Within r2SCAN, Ba2InSn6 (space group P-3m1) is found to have an average Bader volume of Ba of 29.0 Å^3, an average Bader volume of In of 28.4 Å^3 and an average Bader volume of Sn of 32.3 Å^3.
Ba2As2O7 (space group P-1, no. 2) was studied in r2SCAN, where its average Bader volume of Ba equals 24.5 Å^3, its average Bader volume of As equals 8.1 Å^3 and its average Bader volume of O equals 16.8 Å^3.
TlLaSiSe4 (space group P21, no. 4) was studied in r²SCAN+rVV10, where its average Bader volume of Tl equals 31.0 Å^3, its average Bader volume of La equals 22.0 Å^3, its average Bader volume of Si equals 7.8 Å^3 and its average Bader volume of Se equals 34.4 Å^3.
CsTl3Br4 (space group Cmmm) was studied in r²SCAN+rVV10, where its average Bader volume of Cs equals 38.2 Å^3, its average Bader volume of Tl equals 34.2 Å^3 and its average Bader volume of Br equals 41.5 Å^3.
MgZr4SnC2 (space group P-6m2) was studied in r2SCAN, where its average Bader volume of Mg equals 15.3 Å^3, its average Bader volume of Zr equals 16.8 Å^3, its average Bader volume of Sn equals 28.8 Å^3 and its average Bader volume of C equals 15.0 Å^3.
Within r2SCAN, ScSi3 (space group Cmcm) is found to have an average Bader volume of Sc of 10.7 Å^3 and an average Bader volume of Si of 18.7 Å^3.
Within r2SCAN, LaSc3 (space group P-6m2) is found to have an average Bader volume of La of 35.0 Å^3 and an average Bader volume of Sc of 23.1 Å^3.
Within r²SCAN+rVV10, C24H18N4 (space group P-1) is found to have an average Bader volume of C of 10.6 Å^3, an average Bader volume of H of 6.6 Å^3 and an average Bader volume of N of 14.8 Å^3.
La5Mg8Ge8 (space group C2/m, no. 12) was studied in r2SCAN, where its average Bader volume of La equals 24.3 Å^3, its average Bader volume of Mg equals 7.5 Å^3 and its average Bader volume of Ge equals 40.9 Å^3.
Within r²SCAN+rVV10, CuAl2Te3I (space group Cm, no. 8) is found to have an average Bader volume of Cu of 16.9 Å^3, an average Bader volume of Al of 8.4 Å^3, an average Bader volume of Te of 44.7 Å^3 and an average Bader volume of I of 45.8 Å^3.
Within r2SCAN, Zr2B (space group R3m, no. 160) is found to have an average Bader volume of Zr of 20.5 Å^3 and an average Bader volume of B of 10.1 Å^3.
C16H9N3O2 (space group Cc, no. 9) was studied in r²SCAN+rVV10, where its average Bader volume of C equals 10.1 Å^3, its average Bader volume of H equals 6.3 Å^3, its average Bader volume of O equals 17.2 Å^3 and its average Bader volume of N equals 12.5 Å^3.